Crystal & Space group & Case & Theory & Remark & Mean phonon-defect scattering rate τ⁻¹ at a frequency of 2 THz [ns⁻¹] & Mean phonon-defect scattering rate τ⁻¹ at a frequency of 3 THz [ns⁻¹] & Mean phonon-defect scattering rate τ⁻¹ at a frequency of 4 THz [ns⁻¹] & Mean phonon-defect scattering rate τ⁻¹ at a frequency of 6 THz [ns⁻¹] & Mean phonon-defect scattering rate τ⁻¹ at a frequency of 8 THz [ns⁻¹] & Mean phonon-defect scattering rate τ⁻¹ at a frequency of 12 THz [ns⁻¹] \\
\hline
MgO & - & substitutional C impurity at the Mg site (C(Mg)), 1×10²⁰ cm⁻³ defects in the +2 charge state, C displaced from the lattice site on relaxation, without phonon–carrier scattering & r2SCAN + T-matrix and Boltzmann transport & this method missed its lab check on dopants that give free carriers; the defect's scattering is probably a little low & 3.8 & 16 & 39 & 220 & 250 & 270 \\
β-Si3N4 & - & substitutional Mn impurity at the Si site (Mn(Si)), 1 × 10^20 defects per cm^3, each with charge -2 and 5 unpaired electrons, no phonon scattering by free carriers & PBEsol (partly with r2SCAN force constants) + T-matrix and Boltzmann transport & the same calculation in r2SCAN missed its lab check on dopants that give free carriers; the defect's scattering is probably a little low; leaves out scattering by the defect's spin or reorientation; this method makes the pure crystal's conductivity far too high & 2.7 & 42 & 230 & 200 & 190 & 140 \\
alpha-Al2O3 & R-3c & substitutional C impurity at the Al site (C(Al)), charge state 0, 1 unpaired spin, C displaced from the lattice site, defect density 1e20 cm⁻³ & PBEsol (partly with r2SCAN force constants) + T-matrix and Boltzmann transport & the same calculation in r2SCAN missed its lab check; leaves out scattering by the defect's spin or reorientation & 0.54 & 2.8 & 10 & 93 & 140 & 180 \\
4H-SiC & - & substitutional Zn impurity at the C site (Zn(C)), 4H structure, hexagonal C lattice site, charge-neutral, spin moment 2 μB per defect, 1×10²⁰ defects per cm³ & HSE06 (partly with r2SCAN force constants) + T-matrix and Boltzmann transport & the same calculation in r2SCAN missed its lab check; leaves out scattering by the defect's spin or reorientation; from a small supercell, whose images affect the defect strongly & 1.8 & 22 & 500 & 240 & 190 & 150 \\